According to PBEsol, SrAu₂ in Fd3̄m, No. 227 has a formation energy of -0.6 eV/atom.

According to HSE06+BSE, BaZnBO₃F in P6̄, No. 174 (ε_biax = +1% in the (112̄0) plane) has a refractive index at 589 nm with excitons of 1.801.

At the r²SCAN level, Ti₂Ge₅C₇ in R3m, No. 160 (ε_biax = -1.2% in the (0001) plane) shows a strain normal to the (0001) plane of 0.523 %.

At the PBEsol level, MgHg₆Se₅Te₂ in R3m, No. 160 shows a volume of 30 Å³/atom.

At the SCAN level, ScAl2Si in Cmcm shows a formation energy of -0.4 eV/atom.

According to PBEsol, RbK₂LaBr₆ in R3, No. 146 has a static dielectric constant of 6.

At the r²SCAN+D3(BJ) level, Nb₄TeSe in Imma, No. 74 shows a formation energy of -0.5 eV/atom.

According to B1WC, BeZn₄S₅ in I4̄m2, No. 119 has a theoretical band gap of 3.6 eV.

At the r²SCAN level, Ba3AlO4F in I4/mcm shows a lowest optical phonon at the zone centre (negative if imaginary) of 35.60 cm⁻¹, a mean electronic relative permittivity of 3.499, a long-wavelength refractive index (mean over directions) of 1.871 and a birefringence (extraordinary less ordinary index) of -0.013.

At the optB88-vdW level, NbMo4 in P-1 shows a theoretical band gap of 0.0 eV.

At the HSE06 level, Cu₇In in Fm3̄m, No. 225 shows a bulk modulus of 116 GPa.

At the r²SCAN level, Ag₂In₂S₃Se in C2, No. 5 (remark: without LO-TO splitting) shows a highest zone-center phonon of 318 cm-1.